Simulation summary

InCu$_{2}$Ba$_{6}$ (Immm, no. 71) | r2SCAN | electrons outside the atoms per formula unit: 0.30
GaIn$_{2}$Mg$_{4}$ (Cmcm, no. 63) | r2SCAN | width of hyperbolic range: 0.00 eV | mean interband ε2 from 800 to 2500 nm: 62
MoCsP$_{2}$O$_{7}$ (P2$_{1}$/c, no. 14) | r2SCAN+U | elastic constant (C46): -0.9 GPa
Ba$_{6}$SeS$_{5}$ (C2/m, no. 12) | r2SCAN+rVV10 | mean Bader charge (Ba): 1.46 e | mean Bader charge (Se): -1.43 e | mean Bader charge (S): -1.47 e
RbNaZrBr6 (P-31c) | HSE06 | calculated least direct gap: 4.17 eV | calculated band gap with spin-orbit coupling: 4.06 eV
GaZn$_{2}$PtY (Imm2, no. 44) | r2SCAN | formation energy: -0.7 eV/atom
Pd$_{3}$Ti$_{2}$Sb (C2/m, no. 12) | r2SCAN | net spin moment (with spin-orbit coupling): 1.36 μB per formula unit
Al$_{2}$Cu$_{2}$PdNiHf$_{2}$ (P$\bar{4}$m2, no. 115) | r2SCAN | elastic constant (C11): 236 GPa | elastic constant (C12): 104 GPa | elastic constant (C13): 141 GPa | elastic constant (C33): 199 GPa | elastic constant (C44): 63.7 GPa | elastic constant (C66): 32.3 GPa